Formula  Symmetry  Functional  Energy of formation [eV/atom]
VNiGa  P63/mmc, No. 194  DFT (r2SCAN)  -0.3
BaMgBiF  P4/nmm, No. 129  hybrid DFT (HSE06)  -2.0